DFT results

transition-state theory on r2SCAN+rVV10 predicts that the reaction [C2H3O2]* + MoF6 → F* + [C2H3O2]MoF5* at a full inhibitor layer of acetic acid (bound by AcOH → C2H3O2* + ½ H2; 7.4 per nm²) on bare W(110) (1.48 nm² cell, gas at 10 Pa) (remark: not checked against measurements; each molecule is taken to wait as the bound ion; the adsorbed precursor is ionized, so this holds only at about one per cell; with estimated vibrations) has a common logarithm of the net per-site reaction rate in s⁻¹ at 250 °C, competition from other reactions ignored of -18.7, a common logarithm of the net per-site reaction rate in s⁻¹ at 400 °C, competition from other reactions ignored of -12.0 and a common logarithm of the net per-site reaction rate in s⁻¹ at 550 °C, competition from other reactions ignored of -9.2.

optB88-vdW//r2SCAN+rVV10 predicts that an inhibitor layer of FC6H4NH2 (bound by FC6H4NH2 + OH* → C6H5NF* + H2O) on non-crystalline Al2O3 with 7.2 surface OH groups per square nanometer (1.11 nm² periodic slab model) (remark: r2SCAN+rVV10 missed its lab check on layers' densities and losses; one patch of a glass that a learned potential made; the full layer is unfavourable at 200 °C and 100 Pa; the slab has a lower form) has a reaction energy per added molecule from 2.7 to 3.6 per nm² of 0.20 eV and a reaction energy per added molecule from 3.6 to 4.5 per nm² of 0.45 eV.

r2SCAN meta-GGA predicts that the N-O interstitial pair in CuAl2 (space group I4/mcm) (structure: θ phase, supercell: 96 sites, pair distance: 2.65 Å, shared host neighbors: 2, Al neighbors: 4 for N, 4 for O) has a V_rel(pair) − ΣV_rel(isolated defects) of -0.3 Å^3, a maximum displacement d_max of the host atoms of 0.22 angstrom, a partial charge on nitrogen from Bader analysis of -2.37 e, a shortest N-Al interatomic distance of 1.87 angstrom, a partial charge on oxygen from Bader analysis of -1.80 e and a shortest O-Al interatomic distance of 1.85 angstrom.

HSE06 hybrid DFT predicts that Cs2AgAuCl6 (space group Fm-3m) (at the r2SCAN equilibrium geometry) (remark: without dispersion, so weakly bound layers or chains may lie too far apart) has a ρ₀ × λ, isotropic constant electron mean free path of 38.2 ×10⁻¹⁶ Ω m².

PBEsol on rescaled r2SCAN geometries predicts that the bound vacancy–oxygen pair in Rh (space group Fm-3m) (remark: not checked against measurements) has a log₁₀ c_v for 50% O trapping at 100 °C (c_v in vacancies per host atom) of -25.8, a log₁₀ c_v for 50% O trapping at 400 °C (c_v in vacancies per host atom) of -14.7 and a log₁₀ c_v for 50% O trapping at 800 °C (c_v in vacancies per host atom) of -9.6.

optB88-vdW//r2SCAN+rVV10 predicts that the reaction OH* + MeSO3H → O3SMe* + H2O (MeSO3H = methanesulfonic acid) on methylated amorphous SiO2 (a model of SiOCH), with 2.8 Si-CH3 and 1.4 OH per nm² (1.45 nm² cell) (remark: not checked against measurements; one patch of a glass that a learned potential made; the slab may have a lower form) has a ΔE_rxn (separated reactants → adsorbed products) of -0.76 eV, a ΔE_r for non-interacting reactants going to non-interacting products of -0.31 eV and a product desorption energy of 0.45 eV.

LAK on r2SCAN geometries predicts that a Zn atom (bonded to 4 O; 3.41 Å from the defect) at an O vacancy (charge 0; the missing O was bonded to 3 Ga; nearest metals Ga at 1.6 Å, Ga at 1.6 Å, Ga at 2.4 Å, Ga at 3.2 Å and Zn at 3.4 Å) in amorphous indium gallium zinc oxide with an atomic ratio of In:Ga:Zn = 1:2:1 (remark: such values missed their lab check; a learned potential made the glass) has a C_Q (e²qQ/h) of ⁶⁷Zn of -14.6 MHz.

LAK on r2SCAN geometries gives an O atom (bonded to 3 Zn; 2.57 Å from the defect) at interstitial H (charge -1; as a hydroxyl; nearest metals Zn at 2.4 Å, Zn at 2.4 Å, In at 2.6 Å, Zn at 2.7 Å and Zn at 2.7 Å) in amorphous indium gallium zinc oxide with an atomic ratio of In:Ga:Zn = 1:3:6 (remark: such values missed their lab check; a learned potential made the glass; metals trap two of the electrons, and in HSE06 such forms are almost never as stable as charge +1) a C_Q(¹⁷O) of 3.64 MHz.

scalar-relativistic PBE0 gives the Ca–Pb pair (neutral atoms, isolated) (state: lowest found, energy reference: free atoms) (remark: not checked against measurements) an energy relative to the separated atoms at R = 0.7 Å of 751.4 eV, an energy relative to the separated atoms at R = 0.8 Å of 458.0 eV and an energy relative to the separated atoms at R = 0.9 Å of 292.0 eV.

PBEsol on r2SCAN geometries gives B interstitial in a-TaN (starting positions at the largest voids, after relaxation, mean over sites) (remark: not checked against measurements; a learned potential made the glass) a formation energy in the B-rich limit (bulk B reference) of 0.27 eV.

r2SCAN on r2SCAN+rVV10 geometries predicts that an unsupported 6-cation-layer HfO2 (010) slab cleaved from the antipolar Pbca phase (clean surfaces, biaxial strain ε = -3%, indices of the 10.0 × 5.2 × 5.0 Å bulk cell) (remark: not checked against measurements) has a γ_surf (mean of both faces, relative to the equally strained crystal) of 2.04 J/m^2, a total energy referenced to the zero-strain bulk monoclinic phase (space group P21/c) of 640.6 meV per cation, a ΔE_bulk of the parent crystal at the same strain vs. the strain-free m-phase (P21/c) of 137.8 meV per cation and an absolute vacuum-level difference between the two surfaces of 0.00 eV.

transition-state theory on rev-vdW-DF2//r2SCAN+rVV10 predicts that (ethylcyclopentadienyl)(pyrrolyl)ruthenium adsorbed on a full inhibitor layer of acetylacetone (enol) (bound by Hacac → C5H7O2* + ½ H2; 2.5 per nm²) on clean (0001) surface of ruthenium (1.57 nm² supercell, gas pressure 10 Pa) (remark: not checked against measurements; with estimated vibrations) has a log10 θ_mol,eq (fractional, non-reactive) at 250 °C of -6.9.